* Pb3ZrTi2O9 (space group #25): r²SCAN splitting of the top two valence bands 0.62 eV